According to DFT (r2SCAN), KRaEuWO6 in F-43m has an electron effective mass of 5.00 m_e.

At the DFT (r2SCAN) level, Sc3Ta2NbC6 in C2/m shows a formation energy of -0.80 eV/atom.

According to DFT (r2SCAN), VNi2Ru in I-4m2 has a magnetic moment of 0.20 μB/atom.

According to r²SCAN+SOC, Li2Sn3Br8 in C2/m has a valence spin splitting of 0.00 meV, a valence spin splitting coefficient α of 0.00 eV Å, a conduction spin splitting of 0.00 meV and a conduction spin splitting coefficient α of 0.00 eV Å.

According to DFT (r2SCAN), MgIrSn in Pnma has an electrons per atom (filled shells, Ir 5d) of 8.4, a band centre from the Fermi level (filled shells, Ir 5d) of -2.73 eV, an electrons per atom (filled shells, Sn 5s) of 1.5, a band centre from the Fermi level (filled shells, Sn 5s) of -8.06 eV, an electrons per atom (filled shells, Sn 5p) of 3.1 and a band centre from the Fermi level (filled shells, Sn 5p) of -3.42 eV.

According to DFT (r2SCAN), HfTa2Ir9 in P4/mmm has a states at the Fermi level per eV per atom of its element (Hf 5d) of 0.12, a states at the Fermi level per eV per atom of its element (Ta 5d) of 0.15 and a states at the Fermi level per eV per atom of its element (Ir 5d) of 0.41.

According to DFT (r2SCAN), Ba2AgZn4In3 in P-4m2 has a mean Bader basin volume (Ba) of 27.9 Å³, a mean Bader basin volume (Ag) of 25.1 Å³, a mean Bader basin volume (Zn) of 21.2 Å³ and a mean Bader basin volume (In) of 28.2 Å³.

According to r²SCAN+rVV10, Ag4TiSe4 in I-42m has a distance to the next valence band of 0.10 eV.

At the r²SCAN+rVV10 level, BiMnSn2Se5 in Cmc21 shows an electrons per atom (filled shells, Bi 6s) of 1.9, a band centre from the Fermi level (filled shells, Bi 6s) of -10.42 eV, an electrons per atom (filled shells, Bi 6p) of 2.3, an electrons per atom (filled shells, Mn 3d) of 5.3, a band centre from the Fermi level (filled shells, Mn 3d) of -3.03 eV and an electrons per atom (filled shells, Sn 5s) of 1.8.

According to DFT (r2SCAN), MgCoZn in Imma has a shear modulus of 54.8 GPa, a Young's modulus of 138 GPa, a Poisson ratio of 0.26, a density of 5.70 g/cm³, a hydrostatic bulk modulus of 94.9 GPa and a universal anisotropy index of 0.37.

According to r²SCAN+U shifted to the HSE06 gap, InCr(BF4)F2 in P1 has a refractive index at long wavelengths of 1.56, an electronic permittivity of 2.44, a refractive index at 589 nm of 1.59, a birefringence at long wavelengths of 0.120, a birefringence at 589 nm of 0.146 and a Abbe number of 23.

At the r²SCAN+rVV10 level, RbEuS2 in R-3m shows a site moments (Eu) of 6.31 μB and a site moments (S) of -0.18 μB.